Calculated properties

According to r²SCAN with HSE06 band edges, a K-site vacancy (VK) in KPt2S3 in R-3m (in the growth regime where the defect forms most readily) (remark: further charges may be stable) has an energy of defect formation with the Fermi level at the gap centre of 0.36 eV.
According to PBE0, a Lu–Y defect pair (LuHf–YHf) in monoclinic hafnium(IV) oxide in P2_1/c has a (2-/0) thermodynamic transition level above the valence band edge of 1.50 eV.
According to PBE0, a N–N defect pair (NO–NO) in alpha-quartz silicon(IV) oxide in P3_221 (remark: the host may rearrange around N_O–N_O(+2)) has an E_bind for (N_O–N_O)^•• from N_O^• + N_O^• (isolated defects minus complex) of 1.76 eV.
At the r²SCAN+rVV10 level, Ba4PdPt in C2/m shows a net magnetic moment of the monolayer of 0.40 μB per formula unit, a layer thickness d (between outermost atomic centres) of 3.31 angstrom, a layer-to-layer distance in the crystal of 7.52 angstrom and a closest interlayer contact distance of 4.86 angstrom.